First-principles data

According to ωB97X-D3(BJ), the transition state of the gas-phase silylation ZrCl4 + SiH2Cl2 → Zr(SiHCl2)Cl3 + HCl (singlet path) has a magnitude of the imaginary vibrational frequency of 384 cm⁻¹, a d(Zr–Cl) of the additional bond between the reactants of 2.75 Å, an order of the additional zirconium-chlorine bond between the two reacting species from Mayer analysis of 0.36 and a Hirshfeld charge of the first reactant fragment of -0.08 e. According to ωB97X-D3(BJ), the transition state of the gas-phase oxidative addition Ir(acac)(CO)2 + H2 → IrH2(acac)(CO)2 (singlet path; acac: acetylacetonate) has a magnitude of the imaginary vibrational frequency of 309 cm⁻¹ and a Hirshfeld charge of the first reactant fragment of -0.05 e. At the ωB97X-D3(BJ) level, the TS of the protolysis RhCl3(g) + HI(g) → RhCl2I(g) + HCl(g) (singlet path) shows a magnitude of the imaginary vibrational frequency of 522 cm⁻¹ and a Hirshfeld charge of the first reactant fragment of -0.34 e. At the ωB97X-D3(BJ) level, the transition structure for PtHCl2I(CO)2 formation from PtCl2(CO)2 and HI by gas-phase oxidative addition (singlet path) shows a magnitude of the imaginary vibrational frequency of 340 cm⁻¹ and a Hirshfeld charge of the first reactant fragment of -0.01 e. At the ωB97X-D3(BJ) level, the TS of the protolysis MoO2Cl2(g) + N2H4(g) → MoO2(NH2NH)Cl(g) + HCl(g) (singlet path) shows a magnitude of the imaginary vibrational frequency of 46 cm⁻¹, a d(Cl–H) of the additional bond between the reactants of 2.02 Å, an order of the additional chlorine-hydrogen bond between the two reacting species from Mayer analysis of 0.23 and a Hirshfeld charge of the first reactant fragment of -0.37 e. At the ωB97X-D3(BJ) level, the transition state of the gas-phase reaction SiCl(CH3)3 + Si(OH)(OSiH3)3 → Si(OH)(CH3)3 + SiCl(OSiH3)3 (singlet path; second reactant: a molecular model of a lone silanol; surface modeled: silica) shows a magnitude of the imaginary vibrational frequency of 103 cm⁻¹ and a Hirshfeld charge of the first reactant fragment of -0.04 e. According to ωB97X-D3(BJ), the transition state of the gas-phase ligand exchange MoH2Cp2 + BCl3 → MoHCp2Cl + BHCl2 (singlet path) has a magnitude of the imaginary vibrational frequency of 278 cm⁻¹ and a Hirshfeld charge of the first reactant fragment of 0.54 e. According to ωB97X-D3(BJ), the saddle point for the gas-phase IrH(CO)4 + SiH4 → Ir(SiH3)(CO)4 + H2 silylation reaction (singlet path) has a magnitude of the imaginary vibrational frequency of 1291 cm⁻¹, a d(C–Si) of the additional bond between the reactants of 2.90 Å, an order of the additional carbon-silicon bond between the two reacting species from Mayer analysis of 0.13, a d(H–Si) of the additional bond between the reactants of 2.08 Å, an order of the additional hydrogen-silicon bond between the two reacting species from Mayer analysis of 0.16 and a Hirshfeld charge of the first reactant fragment of 0.29 e. According to ωB97X-D3(BJ), the transition state of the gas-phase oxidative addition Rh(MeCp) + H2O → RhH(MeCp)(OH) (singlet path) has a magnitude of the imaginary vibrational frequency of 1205 cm⁻¹ and a Hirshfeld charge of the first reactant fragment of 0.17 e. At the ωB97X-D3(BJ) level, the gas-phase transition state leading from SiCl3(CH2CH2CH3) + Si(NH2)(OSiH3)3 to SiCl2(NH2)(CH2CH2CH3) + SiCl(OSiH3)3 (singlet path, step 2 of 2; second reactant: a molecular model of an amino group on oxide; surface modeled: silicon oxynitride) shows a magnitude of the imaginary vibrational frequency of 107 cm⁻¹ and a Hirshfeld charge of the first reactant fragment of -0.01 e. According to ωB97X-D3(BJ), the transition state of the gas-phase ligand exchange Ir(MeCp)(cod) + AlH3 → IrH(cod) + AlH2(MeCp) (singlet path, step 1 of 2; cod: 1,5-cyclooctadiene) has a magnitude of the imaginary vibrational frequency of 332 cm⁻¹, a d(Ir–Al) of the additional bond between the reactants of 2.99 Å, an order of the additional iridium-aluminum bond between the two reacting species from Mayer analysis of 0.19 and a Hirshfeld charge of the first reactant fragment of 0.25 e. At the ωB97X-D3(BJ) level, the transition state of the gas-phase abstraction CuI + SiH3 → Cu + SiH3I (doublet path) shows a magnitude of the imaginary vibrational frequency of 216 cm⁻¹, a d(Cu–Si) of the additional bond between the reactants of 2.44 Å, an order of the additional copper-silicon bond between the two reacting species from Mayer analysis of 0.59, a Hirshfeld charge of the first reactant fragment of 0.04 e and an integrated spin density on the atoms of reactant 1 of 0.77.